Within DFT (PBEsol), Zn3SeTe2 in #119 (-1.2% uniaxial strain parallel to [001]) (remark: doubtful) is found to have a mean electronic dielectric constant ε_∞ of 8.674.
Within DFT (PBE), half-Heusler TiNiSi (uniaxial ε_[111] = +1.6%, ε_⊥ = 0) (remark: doubtful) is found to have a mean electronic dielectric constant ε_∞ of 21.88 and a direction-averaged n(0) of 4.678.
Within DFT (PBE), Y2ScInN4 in Pmmm (remark: doubtful) is found to have a mean electronic dielectric constant ε_∞ of 10.89 and a direction-averaged n(0) of 3.300.
Within DFT (PBEsol), In2O3 in R3m (remark: doubtful) is found to have a mean electronic dielectric constant ε_∞ of 5.416 and a direction-averaged n(0) of 2.327. Experimentally, In2O3 (Ia-3) has an electronic permittivity of 4.08 (single crystal) and a refractive index of 1.958.
MgCdZnSe3 in #156 was studied in DFT (PBE) (remark: doubtful), where its mean electronic dielectric constant ε_∞ equals 6.460 and its direction-averaged n(0) equals 2.542.
CaPbTe2 in #123 was studied in DFT (PBE) (remark: doubtful), where its mean electronic dielectric constant ε_∞ equals 15.47.
GaAl3As4 in #38 (-1.5% uniaxial strain parallel to [100]) was studied in DFT (PBEsol) (remark: doubtful: the k-mesh, or the interpolation on it, may be too coarse), where its mean electronic dielectric constant ε_∞ equals 10.43.
PbZrN2 in P3m1 was studied in PBE+D3(BJ) (remark: doubtful), where its mean electronic dielectric constant ε_∞ equals 7.765 and its direction-averaged n(0) equals 2.787.